DFT results

Crystal, Case, Method, Remark, Result
"stack of α-In2Se3-type Ga2Se3 (fourfold side up), α-In2Se3-type Ga2Se3 (fourfold side down) and α-In2Se3-type Ga2Se3 (fourfold side up) (bottom to top) in AcBbA BcCaB CbAaC stacking", "anion positions in capital letters, lowest atomic plane first", rev-vdW-DF2 with spin-orbit coupling, not checked against measurements, share of the conduction band minimum on layer 2 from the bottom 41 %; share of the conduction band minimum on layer 3 from the bottom 27 %
the reaction cyclo[C(CCH)CCHCHCH]* → cyclo[C(CC)CCHCHCH]* + H* on Al/Co-terminated CoAl(110), -, r2SCAN+rVV10//rev-vdW-DF2, not checked against measurements; the slab's lower magnetic state isn't used, reaction energy (each species adsorbed separately) 0.13 eV
6-cation-layer brookite TiO₂(100) slab in vacuum, "indexed in a 9.2 × 5.4 × 5.1 Å basis, double-sided HF adsorption, 1 per side per 28 Å² cell", r2SCAN on r2SCAN+rVV10 geometries, not checked against measurements, "surface energy (mean of both faces, relative to the crystal and free HF at 0 K) 0.19 J/m²; energy change from the bare film (per HF taken up, negative if favorable) -1.673 eV"
V_Ru at the Si-terminated (210) surface of CsCl-type RuSi, "without reconstruction, thermodynamically most stable termination", DFT (PBEsol), the same calculation in r2SCAN missed its lab check on pure metals' adatoms; this ideal face wouldn't be stable in equilibrium, migration barrier (along [001]) 1.16 eV